{"compound": "amorphous InGaO_x (In/Ga = 1/1)", "system": "In atom (neighbours O at 2.08, 2.16, 2.21, 2.21, 2.26 and 2.32 Å; nearest metal Ga at 3.14 Å; 4.16 Å from the defect) at an O vacancy (charge +1; the missing O was bonded to 2 In and 1 Ga; nearest metals In at 2.1 Å, In at 2.3 Å, Ga at 3.3 Å, In at 3.4 Å and In at 3.6 Å)", "method": "r2SCAN", "remark": "not checked against measurements; a learned potential made the glass; it may ionize in a larger cell; this method's Ga and In couplings were 30 to 70% too small in two measured radicals; the isotropic part lacks core polarization; this form is never the stable one in HSE06", "isotropic hyperfine constant A_iso of ¹¹⁵In [MHz]": 168, "¹¹⁵In hyperfine coupling tensor principal component (smallest in magnitude) [MHz]": 166, "¹¹⁵In HFCC (intermediate-magnitude principal component) [MHz]": 167, "principal value of A(¹¹⁵In) with the largest magnitude [MHz]": 171}
{"compound": "gas-phase reaction WOF2 → WF2 + O", "method": "a collision-limit estimate on PBE0-D3(BJ) with Lindemann falloff", "remark": "not checked against measurements; spin-orbit coupling is treated only roughly; a ground state's spin is unsure", "log k upper limit (base 10, k in s⁻¹) at 300 °C and 100 Pa N2": -51.4}
{"compound": "reaction Ru(C6H6)* + O* → Ru(cyclo[CCHCHCHCHCH])* + OH* on Ru(0001)", "method": "rev-vdW-DF2", "d_TS(C-H), breaking bond [Å]": 1.47, "H-O bond length in the transition state (forming bond) [Å]": 1.16, "rigid-slab imaginary frequency at the first-order saddle point, given as a positive number [cm⁻¹]": 1105, "net Bader charge of the adsorbate at the transition state [e]": -0.62, "change in forward activation energy on including zero-point energy [eV]": -0.19}
{"compound": "freestanding (112)-oriented tetragonal HfO2 (P42/nmc) thin film with a thickness of 8 cation layers", "system": "hkl in the 3.6 × 3.6 × 5.2 Å cell setting, 3 H2O/36 Å² adsorbed on each face", "method": "LDA on r2SCAN+rVV10 geometries", "remark": "not checked against measurements; it may have no barrier to the lower form; some molecules are loosely bound and turn easily; sensitive to the arrangement of H; only metastable", "vacuum-level difference ΔE_vac between the two sides (absolute value) [eV]": 0.00}
{"compound": "α-AlF3(01-12) (CN = 5 site)", "system": "ligand transfer F* + GeCl4 → Cl* + GeFCl3, which hands Cl to a top Al atom (originally bonded to 5 F), A = 1.92 nm² per surface cell", "method": "HSE06-D3(BJ)//r2SCAN+rVV10", "remark": "not checked against measurements", "E_ads before reaction (negative = bound) [eV]": -0.66, "ΔE from separated reactants to adsorbed products, prior to desorption [eV]": -0.28}
{"compound": "Sc-doped wurtzite AlN with Sc on 41.7% of cation sites", "system": "(0001) film, biaxial strain ε = +3%, one quasi-random cation arrangement in an Al28Sc20N48 cell", "method": "PBEsol", "remark": "not checked against measurements", "open-circuit longitudinal sound velocity along the c axis [km s⁻¹]": 7.52}
{"compound": "Ba-for-Hf substitution at the (010)-plane 180° ferroelectric domain wall in o-phase (Pca2_1) Hf0.5Zr0.5O2", "system": "Pbca-like DW, reversed tetragonal mode, in-register polar layers, c-layered cations, q = -2, defect at nonpolar parent position (0, 0, 0), A_DW = 53 Å² per defect", "method": "PBEsol on r2SCAN+rVV10 geometries", "remark": "not checked against measurements; uncorrected for its images' field, which can attract the wall", "defect–domain-wall binding energy (positive = attractive) [eV]": 0.158, "magnitude of the energy change of the defect from one domain to the other [eV]": 0.000}
{"compound": "Si(100)-(2×1), with one Cl on each dimer atom, after replacing 3.4 Cl per nm² by F", "system": "removal of one surface atom as SiF(g), 1.18 nm² cell", "method": "r2SCAN+rVV10", "remark": "not checked against measurements; an upper bound", "minimum removal energy over the sites sampled, any ligands coming from the surface [eV]": 6.11}
{"compound": "the gas-phase reaction SiCl3(CH2CH2CH3) + SiF(OH)(OSiH3)2 → SiCl2(CH2CH2CH3)(OSiF(OSiH3)2) + HCl", "system": "second reactant: a molecular model of a silanol beside a fluoride; surface modeled: silica", "method": "transition-state theory with Eckart tunneling on ωB97M-V//ωB97X-D3(BJ)", "remark": "not checked against measurements; part of the path wasn't followed, so the barrier may be higher", "decadic logarithm of the fraction of reactive collisions in the infinite-pressure limit at 100 °C": -16.7, "decadic logarithm of the fraction of reactive collisions in the infinite-pressure limit at 200 °C": -15.0, "decadic logarithm of the fraction of reactive collisions in the infinite-pressure limit at 300 °C": -13.8, "decadic logarithm of the fraction of reactive collisions in the infinite-pressure limit at 400 °C": -12.9}
{"compound": "electron-impact dissociative attachment of TiF(OH)3 gas forming Ti(OH)3 and F⁻", "method": "ωB97M-V//ωB97X-D3(BJ)", "remark": "not checked against measurements", "thermochemical onset at 0 K [eV]": 2.32}
{"compound": "clean Ge(100)-p(2×2) with buckled dimers", "system": "reaction SiH3Me → SiH2Me* + H* (SiH3Me = methylsilane), slab cell with a surface area of 1.28 nm²", "method": "HSE06-D3(BJ)//r2SCAN+rVV10", "remark": "not checked against measurements", "ΔE_r for forming the adsorbed products from the non-interacting reactants [eV]": -1.70}
{"compound": "molybdenum disilicide (MoSi2)", "space_group": "I4/mmm", "system": "free-standing 0.68 nm thick (110) film, slab of 3 atomic layers, ordered F adlayer (5.6 atoms/nm²) on the top surface, 300 K, transport along [1-1-1]", "method": "r2SCAN", "remark": "not checked against measurements", "Sharvin conductance per width G_Sh/W at a Fermi-level offset of -0.2 eV [G₀/nm]": 7.17, "Sharvin conductance per width G_Sh/W at a Fermi-level offset of -0.1 eV [G₀/nm]": 6.05, "Sharvin conductance per width G_Sh/W at a Fermi-level offset of +0.1 eV [G₀/nm]": 3.79, "Sharvin conductance per width G_Sh/W at a Fermi-level offset of +0.2 eV [G₀/nm]": 4.12}
{"compound": "amorphous SiO2 with 4.1 OH/nm²", "system": "gain peak (mostly the O-H stretch of weakly hydrogen-bonded OH bonded to Si) in the infrared difference spectrum (after less before, reacting groups only, field normal to the surface, 20 cm-1 line width) of the step O-H* + SiMe3Cl → O-SiMe2Cl* + CH4, A_cell = 1.5 nm²", "method": "r2SCAN+rVV10", "remark": "not checked against measurements; one small patch, and a learned potential made the glass; the product may have lower forms", "height-matched single-line IR intensity gained per simulation cell [km/mol]": 12}
{"compound": "zirconium nitride (ZrN)", "space_group": "Fm-3m", "system": "randomly placed O atoms on N sites, 24% of N sites, equivalent to 12.0 per 100 total lattice sites", "method": "PBEsol", "density [g cm⁻³]": 7.43, "(V − V_perfect)/V_perfect at equal number of lattice sites (uncertainty ≥ 0.5 pp) [%]": 0.0}
{"compound": "loss of one Cl atom from adsorbed AlH3Cl to the Ir(111) surface, leaving AlH3* and Cl*", "method": "harmonic transition-state theory on RPBE//rev-vdW-DF2", "remark": "a bond is so stretched that an adsorbate may be little more than its pieces; the barrier may be far too high, as the path may not begin at the reactant's lowest pose", "log10 of the rate constant of the forward reaction in s⁻¹ at 200 °C": -3.8, "log10 of the rate constant of the forward reaction in s⁻¹ at 300 °C": -1.0, "log10 of the rate constant of the forward reaction in s⁻¹ at 400 °C": 1.0, "common logarithm of the rate constant of the back reaction in s⁻¹ per site, at 300 °C and unit coverages": 11.2}
{"compound": "electron-impact dissociative attachment of NbI4 gas forming NbI3 and I⁻", "method": "PBE0-D3(BJ)//ωB97X-D3(BJ)", "remark": "not checked against measurements", "thermochemical onset at 0 K [eV]": -0.11}